{"formula": "Y2CuAu", "sg": "Fm-3m", "case": "on the lattice of Y2CuGa", "xc": "rSCAN", "density of states within about 0.2 eV of the Fermi energy [states/eV per atom]": 0.526, "Fermi-surface average of vF [10⁵ m/s]": 4.889}
{"formula": "Cd2Cs", "sg": "Imma", "xc": "LDA", "density of states within about 0.2 eV of the Fermi energy [states/eV per atom]": 0.722}